Simulation summary

## VNi2Al (Fm-3m)
r²SCAN+rVV10 results
E_form: -0.4 eV/atom

## Ga2CS (P-4m2)
RPA@r²SCAN results
E_form: -0.3 eV/atom

## Sb3ScSe2S2Te2 (Cm)
rVV10 results
E_form: -0.6 eV/atom

## MgNiCuSn intermetallic (F-43m)
DFT-HSE06 results
E_form: -0.2 eV/atom

## SiBiSe3 (R-3)
optB88-vdW results
remark: doubtful: it includes the strain energy of another functional's geometry
E_form: -0.4 eV/atom

## LuScCS (R3m)
PET-OMat-S (machine-learned potential) results
E_form: -1.4 eV/atom

## tungsten titanium germanide WTiGe2 (P-6m2)
PET-OMAD-S (machine-learned potential) results
E_form: -0.2 eV/atom

## Cs2Li4LaAcAs4 (C2/m)
DFT-PBEsol results
E_form: -0.9 eV/atom

## TiNbMoAl intermetallic (P4mm)
DFT-PBEsol results
E_form: -0.3 eV/atom

## W2RuAg intermetallic (Cmmm)
rSCAN results
E_form: 0.5 eV/atom

## Sc2SeS (R-3m)
DFT-HSE06 results
E_form: -1.9 eV/atom

## Cs3SO4Cl (P-43m)
DFT-PBEsol results
E_form: -1.9 eV/atom

## HfZrNi4Cu6 intermetallic (Immm)
DFT-PBEsol results
E_form: -0.2 eV/atom

## scandium lithium telluride ScLiTe2 (R3m)
DFT (LDA) results
remark: doubtful: it includes the strain energy of another functional's geometry
E_form: -1.1 eV/atom

## CrRh4 intermetallic (I4/m)
WC results
remark: doubtful: it includes the strain energy of another functional's geometry
E_form: -0.1 eV/atom

## Al4N3P (Cm)
MS2 results
remark: doubtful: it includes the strain energy of another functional's geometry
E_form: -1.1 eV/atom

## TaMo5Rh2 intermetallic (P-4m2)
OFR2 results
remark: doubtful: it includes the strain energy of another functional's geometry
E_form: -0.1 eV/atom

## Ti4N2AsSb (P-6m2)
DFT (LDA) results
E_form: -1.4 eV/atom

## Ca2CdCuGa6 (C222)
DFT-HSE06 results
E_form: -0.4 eV/atom

## scandium copper phosphide Sc6CuP2 (P-62m)
r²SCAN+D3(BJ)-ATM results
E_form: -0.8 eV/atom

## rubidium potassium iodide RbK2I3 (P-3m1)
PET-OMat-S (machine-learned potential) results
E_form: -1.6 eV/atom

## Hf4AlSiC2 (P-6m2)
DFT (LDA) results
remark: doubtful: it includes the strain energy of another functional's geometry
E_form: -0.8 eV/atom

## Mg2Hg2ZnS5 (R3m)
LAK results
remark: doubtful: it includes the strain energy of another functional's geometry
E_form: -0.9 eV/atom

## GaAl4N5 (I4/m)
PET-OMAD-S (machine-learned potential) results
E_form: -1.1 eV/atom

## Cr6Al2GaC3 (C2/m)
DFT-PBEsol results
E_form: -0.2 eV/atom

## cesium niobium oxide Cs3NbO4 (Imm2)
WC results
E_form: -2.4 eV/atom

## In3SnGe2Sb3 (R3)
vdW-DF3-opt1 results
E_form: 0.0 eV/atom

## Cs2FeGeTe4 (I-42m)
DFT-r2SCAN results
E_form: -0.6 eV/atom

## indium gallium antimonide InGa3Sb4 (Pm)
DFT (LDA) results
remark: doubtful: it includes the strain energy of another functional's geometry
E_form: -0.1 eV/atom

## Li2GeSeTe (P21/m)
vdW-DF-cx results
remark: doubtful: it includes the strain energy of another functional's geometry
E_form: -0.7 eV/atom

## CdZn7S6Se2 (P3m1)
DFT-r2SCAN results
E_form: -0.9 eV/atom

## TaIrCu2 intermetallic (I4/mmm)
DFT-r2SCAN results
E_form: -0.2 eV/atom